Simulation summary

With DFT-PBEsol, we obtain for Br substituting for C in rock-salt HfC (space group Fm-3m) (1 in 16) a substitution energy of 2.4 eV. With r2SCAN+rVV10, we obtain for platinum on the aluminum site in aluminum antimonide (space group F$\bar{4}$3m) (1 of 27 replaced) (remark: doubtful) a substitution energy of 1.4 eV. Calculations on zinc on the manganese site in L10 manganese aluminum (1 of 16 replaced) with DFT-r2SCAN yield a substitution energy of 0.6 eV. Calculations on phosphorus on the nitrogen site in CHf$_4$N (space group I4$_1$md) (1 of 6 replaced) with DFT-r2SCAN yield a substitution energy of 2.3 eV. Calculations on calcium on the strontium site (site 1 of 2) in AuPSr (space group P$\bar{6}$m2) (1 of 12 replaced) with DFT-PBEsol yield a substitution energy of 0.2 eV. Calculations on gallium on the aluminum site in Al$_4$Cu$_3$Ru (space group P4/mmm) (1 of 16 replaced) with DFT-r2SCAN yield a substitution energy of 0.6 eV. Calculations on ruthenium on the indium site in zinc-blende indium antimonide (1 of 16 replaced) with DFT-PBEsol (remark: doubtful) yield a substitution energy of 2.0 eV. With DFT-HSE06, we obtain for tantalum on the palladium site in pyrite-type palladium pernitride (space group Pa$\bar{3}$) (1 of 16 replaced) (remark: doubtful: it includes the strain energy of another functional's geometry) a substitution energy of -0.2 eV. Calculations on phosphorus on the oxygen site (next to 1 Ti) in potassium dititanate (space group C2/m) (1 of 20 replaced) with r2SCAN+D3(BJ) (remark: doubtful: it includes the strain energy of another functional's geometry) yield a substitution energy of 5.9 eV. Calculations on zinc on the platinum site (next to 2 In and 10 Pt) in InPt$_5$ (space group P$\bar{6}$2m) (1 of 30 replaced) with DFT-HSE06 (remark: doubtful: it includes the strain energy of another functional's geometry) yield a substitution energy of -1.2 eV. With AM05, we obtain for vanadium on the niobium site (16-fold site) in Be$_3$Nb (space group R$\bar{3}$m) (1 of 12 replaced) (remark: doubtful: it includes the strain energy of another functional's geometry) a substitution energy of 0.1 eV. Calculations on Pb substituting for Sn in Hf3Sn2S2Se8 (space group P-3m1) (1 in 6) with mBEEF (remark: doubtful: it includes the strain energy of another functional's geometry) yield a substitution energy of 1.2 eV.